Calculations on the etch step (*O)3Si(NH2) + HF(g) + HF(g) → (*O)3SiF + HF(g) + NH3(g) (HF replacing NH2, with a second HF as the proton's relay) on α-cristobalite SiO2(101) with 4.9 NH2 per nm² (simulation box with 1.63 nm² in-plane area) with HSE06-D3(BJ)//r2SCAN+rVV10 (remark: not checked against measurements; the surface is metastable, as it has a lower form) yield a co-adsorption energy of both molecules before reaction (negative if bound) of -1.40 eV, a reaction energy (from the separated reactants to the separated products) of -0.61 eV, a reaction energy (from the separated reactants to the separated products, at the best site found) of -0.76 eV, a reaction energy (from the separated reactants to the adsorbed products, before desorption) of -1.41 eV and a desorption energy of both gaseous products of 0.80 eV.